{"compound": "Sc4AgCu2Zn intermetallic", "space_group": "R-3m, No. 166", "method": "HSE06", "V/N [Å³/atom]": 19}
{"compound": "HfZr2S5Te", "space_group": "P1, No. 1", "system": "-1% biaxial strain in the (001) plane", "method": "r2SCAN+D3(BJ)", "V/N [Å³/atom]": 24}